Simulation summary

crystal	space group	functional	static ε$_r$
Ga$_2$Ca$_3$Ge$_3$O$_{12}$	#230	DFT (r2SCAN)	10.0
Bi$_2$Sr$_3$Te$_2$S$_4$	#166	r2SCAN and r2SCAN+rVV10	26.5